{"compound": "MoO2I2 adsorbed on Mo(321) precovered with 5.4 I per nm²", "system": "1.11 nm² cell", "method": "rev-vdW-DF2", "remark": "this method missed its lab check on clean surfaces; the layer rearranges into a higher form than its reference, and a lower one may exist", "surface binding energy of the adsorbate, Eb (negative if bound) [eV]": -4.10}
{"compound": "adsorbed CH3OH on the ruthenium (0001) surface already bearing 1.9 methylcyclopentadienyl groups per square nanometer", "system": "periodic surface cell of 1.59 square nanometres", "method": "RPBE//rev-vdW-DF2", "remark": "the same calculation in rev-vdW-DF2 missed its lab check on clean surfaces", "surface binding energy of the adsorbate, Eb (negative if bound) [eV]": 0.07}
{"compound": "Hf(NEtMe)4 adsorbed on Ge(100)-(2×1), with one OH and one H on each dimer, and every OH on the same side of the row", "system": "associative (non-dissociative) adsorption at 0.39 nm⁻²", "method": "ωB97M-V//r2SCAN+rVV10", "remark": "not checked against measurements; at best metastable, as a reacted form is lower in r2SCAN+rVV10", "adsorption energy, negative when adsorption is favourable [eV]": -1.34}
{"compound": "XeF2 adsorbate on a clean MgO(100) substrate", "system": "associative (non-dissociative) adsorption at 0.71 nm⁻²", "method": "HSE06-D3//r2SCAN+rVV10", "remark": "not checked against measurements; at best metastable, as a reacted form is lower in r2SCAN+rVV10", "adsorption energy, negative when adsorption is favourable [eV]": -0.59}
{"compound": "SiI3OC(CH3)(CHC(CH3)(O)) adsorbed on Ni/Si-terminated NiSi(010) (axes b < a < c)", "method": "rev-vdW-DF2", "remark": "this method missed its lab check; a lower, chelated state may have been missed", "surface binding energy of the adsorbate, Eb (negative if bound) [eV]": -2.84, "E_f vs. CH4(g), H2O(g), SiH4(g), HI(g) and H2(g) [eV]": 0.06}
{"compound": "AsH3 adsorbate on a clean InP(110) substrate", "system": "associative (non-dissociative) adsorption at 0.68 nm⁻²", "method": "rev-vdW-DF2//r2SCAN+rVV10", "remark": "the same calculation in r2SCAN+rVV10 missed its lab check", "adsorption energy, negative when adsorption is favourable [eV]": -0.52}
{"compound": "ScCp2Cl adsorbed on Al/Sc-terminated Al3Sc(111) precovered with 5.4 C2H5 per nm²", "system": "periodic surface cell of 2.03 square nanometres", "method": "r2SCAN+rVV10//rev-vdW-DF2", "remark": "the same calculation in rev-vdW-DF2 missed its lab check on clean surfaces", "surface binding energy of the adsorbate, Eb (negative if bound) [eV]": -0.77}
{"compound": "Ir(hfac)(CO)2 adsorbed on Ir(211) precovered with 4.4 Al per nm²", "system": "1.82 nm² cell, hfac: hexafluoroacetylacetonate", "method": "optB88-vdW//rev-vdW-DF2", "remark": "the same calculation in rev-vdW-DF2 missed its lab check on clean surfaces; it may split as it lands", "surface binding energy of the adsorbate, Eb (negative if bound) [eV]": -5.66}